{"compound": "SrMnWO6", "space_group": "P312, trigonal", "method": "SCAN+rVV10", "cell volume per atom [Å^3/atom]": 13.2}
{"compound": "RuAl2", "space_group": "I4/mmm, tetragonal", "method": "PBEsol", "cell volume per atom [Å^3/atom]": 13.7}
{"compound": "Li2SiS2Se", "space_group": "Imm2, orthorhombic", "method": "r2SCAN", "hole conductivity effective mass (directional harmonic mean) [mₑ]": 1.306}
{"compound": "MgLa2ZrO6", "space_group": "R-3, rhombohedral", "system": "+0.5% (0001) biaxial strain", "method": "r2SCAN", "strong-absorption onset (α = 10 μm⁻¹) [eV]": 5.162, "spectral reflectance at 589 nm [%]": 13.59, "index of refraction at 589 nm": 2.168, "extinction coefficient at 589 nm": 0.000, "index of refraction at 193 nm": 2.433, "extinction coefficient at 193 nm": 1.038}